Calculated properties

When a Hf atom (bonded to 6 O at 1.97 to 2.41 Å; 4.3 Å from the defect's centre; 0.7 Å into the amorphous SiO2 from the SiO2/Hf0.5Zr0.5O2 interface nearest the channel's lower face) at interstitial H (charge +1; 2.8 Å into the amorphous SiO2 from the SiO2/Hf0.5Zr0.5O2 interface nearest the channel's lower face) in a stack of Hf0.5Zr0.5O2/SiO2/Si(001) is calculated with HSE06 ΔSCF (remark: atoms' shifts narrowly missed their lab check; one small model of the interface; without the defect, a final state kept from drawing electrons into an empty level; a final state kept from drawing electrons into an empty level; the frozen core made Hf's shifts 21% too large in test molecules), the Hf 4f core-level shift (CLS) referenced to the same atom in the defect-free cell is 0.38 eV.

When a Hf atom (bonded to 7 O at 2.01 to 2.73 Å; 2.5 Å from the defect's centre; 5.3 Å into the amorphous HfO2 from the interface) at an O vacancy (charge +2; 5.1 Å into the amorphous HfO2 from the interface) in a stack of amorphous HfO2/monolayer MoS2 stack is calculated with HSE06 ΔSCF on HSE06+D3(BJ) geometries (remark: atoms' shifts narrowly missed their lab check; one small model of the interface; includes a wider rearrangement of the stack; the frozen core made Hf's shifts 21% too large in test molecules), the Hf 4f core-level shift (CLS) referenced to the same atom in the defect-free cell is 0.66 eV.

When a Hf atom (bonded to 5 O at 1.99 to 2.25 Å, 1 F at 2.11 Å and 1 Pt at 3.20 Å; bonded to the added F; 3.0 Å into the monoclinic HfO2(010) from the electrode's outer plane) at F on O's site (2.4 Å into the monoclinic HfO2(010) from the electrode's outer plane) in a stack of monoclinic HfO2(010) between Pt(111) electrodes is calculated with PBEsol ΔSCF on r2SCAN geometries (remark: atoms' shifts narrowly missed their lab check; one small model of the interface; the frozen core made Hf's shifts 21% too large in test molecules), the Hf 4f core-level shift (CLS) referenced to the same atom in the defect-free cell is 0.34 eV, the initial-state term of ΔE_B(Hf 4f) relative to the same atom in the defect-free model is 0.29 eV and the final-state contribution to the Hf 4f core-level shift relative to the same atom without the defect is 0.05 eV.

We ran HSE06 ΔSCF on a Hf atom (bonded to 6 O at 1.95 to 2.32 Å; 2.7 Å from the defect's centre; 1.3 Å into the orthorhombic Hf0.5Zr0.5O2 from the interface) at an O vacancy (charge +2; 3.0 Å into the orthorhombic Hf0.5Zr0.5O2 from the interface) in a stack of (100)-oriented orthorhombic Hf0.5Zr0.5O2 on amorphous SiO2 (remark: atoms' shifts narrowly missed their lab check; one small model of the interface; the alloy is an ordered stand-in; the frozen core made Hf's shifts 21% too large in test molecules) and found that its Hf 4f core-level shift (CLS) referenced to the same atom in the defect-free cell is 0.31 eV.

When a Hf atom (bonded to 7 O at 1.96 to 2.43 Å; 1.9 Å from the defect's centre; 4.8 Å into the amorphous HfO2 from the interface) at an O vacancy (charge +2; 3.7 Å into the amorphous HfO2 from the interface) in a stack of amorphous InGaZn4O7 capped with amorphous HfO2 is calculated with r2SCAN ΔSCF on HSE06 geometries (remark: atoms' shifts narrowly missed their lab check; one small model of the interface; includes a wider rearrangement of the stack; atoms move off their sites; the defect has rebonded away from its first site; the frozen core made Hf's shifts 21% too large in test molecules), the Hf 4f core-level shift (CLS) referenced to the same atom in the defect-free cell is 0.45 eV.

We ran r2SCAN ΔSCF on HSE06 geometries on a Hf atom (bonded to 6 O at 1.99 to 2.22 Å; 2.4 Å from the defect's centre; 1.7 Å into the amorphous HfO2 from the interface) at an O vacancy (charge +2; 0.1 Å into the amorphous Al2O3 from the interface) in a stack of amorphous Al2O3 capped with amorphous HfO2 (remark: atoms' shifts narrowly missed their lab check; one small model of the interface; includes a wider rearrangement of the stack; atoms move off their sites; a lower structure may be missing; the frozen core made Hf's shifts 21% too large in test molecules) and found that its Hf 4f core-level shift (CLS) referenced to the same atom in the defect-free cell is 0.34 eV.

When Y on Hf's site next to a vacancy of O in monoclinic HfO2 (P21/c) (charge +1, on the O site with 3 Hf at 2.04 to 2.14 Å, atom: Hf with 6 O at 2.02 to 2.15 Å, 2.3 Å from the defect) is calculated with HSE06 ΔSCF on r2SCAN geometries (remark: such values missed their lab check, which had only other elements; the frozen core may make Hf's shifts 10 to 20% too large), the Hf 4f core-level shift relative to the perfect crystal is 0.45 eV.

We ran r2SCAN ΔSCF on a Hf atom (bonded to 6 O at 2.05 to 2.42 Å and 1 N at 2.10 Å; bonded to the added N; 3.0 Å into the amorphous HfO2 from the electrode's outer plane) at N on O's site (1.3 Å outside the electrode's outer plane) in a stack of W(110)–amorphous HfO2–W(110) junction with O added at an areal density of 6.2 nm⁻² (remark: atoms' shifts narrowly missed their lab check; one small model of the interface; the stack has a lower, rebuilt form; without the defect, a final state screened by an electron from the metal, up to 1 eV under the poorly screened one; a final state screened by an electron from the metal, up to 1 eV under the poorly screened one; the frozen core made Hf's shifts 21% too large in test molecules) and found that its Hf 4f core-level shift (CLS) referenced to the same atom in the defect-free cell is -0.33 eV.

When the B_Al-Hf_Al associate in wurtzite aluminium nitride (P63mc) (charge +1, atom: Hf with 5 N at 2.02 to 2.87 Å, part of the defect) is calculated with PBEsol ΔSCF on r2SCAN geometries (remark: such values missed their lab check, which had only other elements; the frozen core may make Hf's shifts 10 to 20% too large), the Hf 4f core-level shift with respect to Hf_Al in the +1 charge state is -0.01 eV.

When a Hf atom (bonded to 6 O at 2.01 to 2.22 Å; 4.2 Å from the defect's centre; 1.5 Å into the amorphous HfO2 from the interface) at interstitial O (charge -2; 0.3 Å into the amorphous SiO2 from the interface) in a stack of amorphous HfO2 on amorphous SiO2 is calculated with PBEsol ΔSCF on HSE06 geometries (remark: atoms' shifts narrowly missed their lab check; one small model of the interface; includes a wider rearrangement of the stack; atoms move off their sites; the frozen core made Hf's shifts 21% too large in test molecules), the Hf 4f core-level shift (CLS) referenced to the same atom in the defect-free cell is -0.25 eV, the initial-state term of ΔE_B(Hf 4f) relative to the same atom in the defect-free model is -0.28 eV and the final-state contribution to the Hf 4f core-level shift relative to the same atom without the defect is 0.03 eV.

When a Hf atom (bonded to 5 O at 1.98 to 2.68 Å and 1 N at 2.10 Å; 2.6 Å from the defect's centre; 2.5 Å into the monoclinic HfO2(001) from the electrode's outer plane) at an O vacancy (1.9 Å into the monoclinic HfO2(001) from the electrode's outer plane) in a stack of monoclinic HfO2(001) between TaN(001) electrodes is calculated with LAK ΔSCF on r2SCAN geometries (remark: atoms' shifts narrowly missed their lab check; one small model of the interface; the stack has a lower, rebuilt form; atoms move off their sites; without the defect, a final state screened by an electron from the metal, up to 1 eV under the poorly screened one; the frozen core made Hf's shifts 21% too large in test molecules), the Hf 4f core-level shift (CLS) referenced to the same atom in the defect-free cell is -0.47 eV.

When a Hf atom (bonded to 6 O at 1.95 to 2.68 Å; 2.5 Å from the defect's centre; 2.5 Å into the amorphous HfO2 from the interface) at an O vacancy (charge +2; 1.1 Å into the amorphous HfO2 from the interface) in a stack of amorphous HfO2/monolayer WS2 stack is calculated with HSE06 ΔSCF on HSE06+D3(BJ) geometries (remark: atoms' shifts narrowly missed their lab check; one small model of the interface; atoms move off their sites; the defect has rebonded away from its first site; the frozen core made Hf's shifts 21% too large in test molecules), the Hf 4f core-level shift (CLS) referenced to the same atom in the defect-free cell is 0.97 eV.

When a Hf atom (bonded to 7 O at 1.98 to 2.31 Å; bonded to the added O; 2.7 Å into the monoclinic HfO2(010) from the electrode's outer plane) at interstitial O (1.5 Å outside the electrode's outer plane) in a stack of Mo(110)–monoclinic HfO2(010)–Mo(110) junction with O added at an areal density of 5.6 nm⁻² is calculated with r2SCAN ΔSCF (remark: atoms' shifts narrowly missed their lab check; one small model of the interface; the shift's zero is unsure by a few tenths of an eV; the frozen core made Hf's shifts 21% too large in test molecules), the hafnium 4f core-electron binding energy relative to its average between 3 and 5.5 Å from the metal in defect-free monoclinic HfO2(010) is -0.70 eV.

When a Hf atom (bonded to 4 O at 1.96 to 2.47 Å, 1 Cl at 2.95 Å, 1 Al at 2.99 Å and 1 Ti at 3.24 Å; bonded to the added Cl; 2.6 Å into the monoclinic HfO2(001) from the electrode's outer plane) at Cl on O's site (2.2 Å into the monoclinic HfO2(001) from the electrode's outer plane) in a stack of monoclinic HfO2(001) between Ti3AlC(001) electrodes is calculated with r2SCAN ΔSCF (remark: atoms' shifts narrowly missed their lab check; one small model of the interface; the stack's own moments are left out; without the defect, a final state screened by an electron from the metal, up to 1 eV under the poorly screened one; a final state screened by an electron from the metal, up to 1 eV under the poorly screened one; the frozen core made Hf's shifts 21% too large in test molecules), the Hf 4f core-level shift (CLS) referenced to the same atom in the defect-free cell is -0.15 eV.